We ran AMSET without the carriers' screening of phonons (r2SCAN's bands fitted to HSE06's, with spin-orbit coupling) on marcasite-type OsAs2 (temperature: 300, bands: hse06, carriers: electrons, doping: 19) and found that its Seebeck coefficient calculated with AMSET at room temperature and an electron concentration of 10¹⁹ cm⁻³ is -307 uV/K, its peak n-type thermoelectric power factor S²σ at room temperature from AMSET is 16.4 μW/(cm K²), its (S²σ)_max along the best-performing axis (n-type, T = 300 K, AMSET) is 20.7 μW/(cm K²), its AMSET n-type PF_best/PF_worst at room temperature and the optimal doping for the best axis is 1.8 and its ZT at optimal n-type doping (T = 300 K, assumed κL) is 0.35.
When Y3Au3Sb4 [I-43d] (temperature: 300, bands: hse06, carriers: electrons, doping: 19) is calculated with AMSET without the carriers' screening of phonons (r2SCAN's bands fitted to HSE06's, with spin-orbit coupling), the Seebeck coefficient calculated with AMSET at room temperature and an electron concentration of 10¹⁹ cm⁻³ is -220 uV/K, the peak n-type thermoelectric power factor S²σ at room temperature from AMSET is 32.8 μW/(cm K²), the (S²σ)_max along the best-performing axis (n-type, T = 300 K, AMSET) is 32.8 μW/(cm K²), the AMSET n-type PF_best/PF_worst at room temperature and the optimal doping for the best axis is 1.0 and the ZT at optimal n-type doping (T = 300 K, assumed κL) is 0.46.